First-principles data

When NbSi [Cmmm] is calculated with rSCAN (remark: doubtful: it includes the strain energy of another functional's geometry), the ΔEf is -0.34 eV/atom.
When Ge2ZnS2Te [P-3m1] (on the lattice of Ge2SnS2Te) is calculated with r2SCAN, the mean nearest-neighbour (NN) spacing is 2.820 Å and the average of the 6 shortest interatomic distances from the Zn site is 2.736 Å.
Measurements on LaN (Fm-3m) find a Debye temperature of 300 K (calorimetric). When rock-salt LaN [Fm-3m] is calculated with r2SCAN, the Voigt-Reuss-Hill Poisson ratio ν_VRH is 0.269, the longitudinal wave speed cL in a polycrystal is 5.775 km/s, the transverse elastic wave velocity in the polycrystal is 3.247 km/s and the Debye characteristic temperature from elastic data is 405.6 K.
We ran HSE12s on Ti6RhPd [Pm-3] and found that its average DOS within approximately ±0.2 eV of the Fermi level is 1.071 states/eV per atom.
We ran PBEsol on FeNi9Li2 [P4/mmm] and found that its average DOS within approximately ±0.4 eV of the Fermi level is 1.081 states/eV per atom, its DOS spin polarization near EF is -43.45 % and its maximum site-projected spin moment is 2.671 μB.
When InGa3N4 [R3m] (+4.5% shear strain between [0001] and [1-100]) is calculated with r2SCAN, the mean nearest-neighbour (NN) spacing is 1.962 Å, the shortest center-to-vertex distance in the In coordination polyhedron is 2.080 Å and the longest In–X distance (X = first-shell neighbor) is 2.176 Å.
We ran LDA on Ca2Li2STeF2 [P4mm] and found that its mean atomic volume is 16.5 A^3/atom.
When ZrSeS [P-4m2] is calculated with HSE06, the calculated lowest direct bandgap is 0.764 eV.
When ZrPtSi [Pnma] is calculated with LDA (remark: doubtful: it includes the strain energy of another functional's geometry), the ΔEf is -1.26 eV/atom.
We ran HSE06 on Cu2CdSiSe2Te2 [Fmm2] (-1.5% biaxial strain in the (100) plane) and found that its mean atomic volume is 25.0 A^3/atom.
We ran HSE06 on InSnCu2 [P-3m1] (P-3m1 order with 50% unlike pairs) and found that its calculated electronic band gap is 0.00 eV.
We ran r²SCAN+rVV10 on Al2Se5 [C2/m] and found that its ΔEf is -0.68 eV/atom.